{"compound": "PbSnS2", "space_group": "P-1", "experimental value": "PbSnS2 (teallite, Pnma): density 6.567 g/cm³ (calculated from X-ray cell)", "method": "rev-vdW-DF2", "D_calc [g/cc]": 6.356, "average nearest-neighbor distance [Å]": 2.675, "length of lattice vector a [Å]": 5.940, "unit-cell parameter b [Å]": 5.946, "c-axis length [Å]": 12.22}
{"compound": "Al4Mo3Ti3", "space_group": "Amm2", "method": "PBEsol", "D_calc [g/cc]": 5.780, "average nearest-neighbor distance [Å]": 2.536, "length of lattice vector a [Å]": 3.344, "unit-cell parameter b [Å]": 9.621, "c-axis length [Å]": 9.631, "avg. NN distance at the Al site (9 neighbors) [Å]": 2.616}